First-principles data

| Formula | Symmetry | Method | Result |
|---|---|---|---|
| Ta2TiGe2 | P4/mbm | PET-OMAD-S (machine-learned potential) | shear modulus (VRH average) 96.07 GPa; modulus of elasticity (Hill average) 242.9 GPa; single-crystal elastic constant C11 282.4 GPa; single-crystal elastic constant C12 108.0 GPa; single-crystal elastic constant C13 122.1 GPa; single-crystal elastic constant C33 277.4 GPa |
| Cd4ZnSeTe4 | I-4m2 | vdW-DF2 | cell volume per atom 36.5 A^3/atom |